Calculated properties

Formula; Space group; Case; Functional; Remark; Result
Ga-Zn-O in the amorphous phase (Ga:Zn at. ratio 1:1); -; "O atom (neighbours Ga at 1.84 Å (which has 4 O), Ga at 1.92 Å (4 O), Zn at 1.98 Å (3 O); 2.45 Å from the defect) at an O vacancy holding one H (charge +1; as H on metal; the missing O was bonded to 1 Ga and 3 Zn; nearest metals Zn at 1.9 Å, Zn at 1.9 Å, Ga at 2.0 Å, Zn at 2.4 Å and Zn at 3.7 Å)"; HSE06 ΔSCF on r2SCAN geometries; "not checked against measurements; a learned potential made the glass; without the cell's charged background, about 0.2 eV higher per unit of positive charge"; core-level O 1s binding-energy shift (relative to its element's mean in the defect-free film) 0.07 eV
amorphous indium gallium zinc oxide with an atomic ratio of In:Ga:Zn = 2:3:1; -; "O atom (neighbours Ga at 1.91 Å (which has 4 O), In at 2.10 Å (5 O), In at 2.17 Å (6 O), Zn at 2.19 Å (5 O); 2.64 Å from the defect) at an O vacancy holding one H (charge -1; as H on metal; the missing O was bonded to 1 In, 2 Ga and 1 Zn; nearest metals Ga at 1.6 Å, Ga at 1.8 Å, Zn at 2.5 Å, In at 2.8 Å and Ga at 3.3 Å)"; r2SCAN ΔSCF; "not checked against measurements; a learned potential made the glass; metals trap two of the electrons, and in HSE06 such forms are almost never as stable as charge +1; without the cell's charged background, about 0.2 eV higher per unit of positive charge"; core-level O 1s binding-energy shift (relative to its element's mean in the defect-free film) -0.91 eV
nitrided SiO2 on Si0.75Ge0.25(110) pseudomorphically strained to Si; -; "O atom (bonded to 2 Si at 1.61 to 1.66 Å with an angle of 145°; 3.4 Å from the defect's centre; 0.5 Å into the amorphous SiO2 from the interface) at a Si dangling bond (backed by two Si and one Ge) (charge 0; spin moment 1 μB; 1.0 Å into the Si0.75Ge0.25 from the interface) in a stack"; PBEsol ΔSCF on HSE06 geometries; "atoms' shifts narrowly missed their lab check; one small model of the interface; the mean of any spin-split line"; core-level O 1s binding-energy shift (relative to the same atom without the defect) -0.02 eV
HfZrO4; Pc; Ga incorporated on the Hf sublattice complexed with Sr incorporated on the Hf sublattice, polar orthorhombic phase, Hf and Zr in alternate (001) planes, charge -3, atom: O with 1 Ga at 1.89 Å, 1 Zr at 2.00 Å and 1 Sr at 2.35 Å, 1.9 Å from the defect; HSE06 ΔSCF on r2SCAN geometries; such values missed their lab check; "core-level O 1s binding-energy shift (relative to the same site in the perfect crystal) -0.85 eV; core-level O 1s binding-energy shift (relative to the mean over O's sites in the perfect crystal) -1.09 eV"